DFT results

BiSc2RuO8 (space group Cmmm) / r2SCAN shifted to the HSE06 gap / long-wavelength limit of the optical refractive index n_∞ 2.69 / clamped-ion dielectric permittivity ε(∞) 7.22 / n at 589 nm 2.98 / long-wavelength refractive-index anisotropy 0.607 / double refraction for 589 nm light 0.896 / optical absorption edge at 1 μm⁻¹ (direct transitions only) 1.56 eV
monoclinic BaPrAlSe₄ (space group P2₁/m, #11) / r2SCAN+rVV10 shifted to the HSE06 gap / long-wavelength limit of the optical refractive index n_∞ 2.44 / clamped-ion dielectric permittivity ε(∞) 5.93 / n at 589 nm 2.59 / long-wavelength refractive-index anisotropy 0.067 / double refraction for 589 nm light 0.057 / optical absorption edge at 1 μm⁻¹ (direct transitions only) 3.05 eV
hexagonal CsCmTe₂ (space group P6₃/mmc, #194) / r2SCAN+rVV10 shifted to the HSE06 gap / long-wavelength limit of the optical refractive index n_∞ 2.53 / clamped-ion dielectric permittivity ε(∞) 6.38 / n at 589 nm 2.92 / long-wavelength refractive-index anisotropy 0.152 / double refraction for 589 nm light 0.434 / optical absorption edge at 1 μm⁻¹ (direct transitions only) 2.15 eV
SrCa2ZnF8 (space group P2/m) / r2SCAN shifted to the HSE06 gap / long-wavelength limit of the optical refractive index n_∞ 1.48 / clamped-ion dielectric permittivity ε(∞) 2.20 / n at 589 nm 1.49 / long-wavelength refractive-index anisotropy 0.011 / double refraction for 589 nm light 0.012 / V_d 98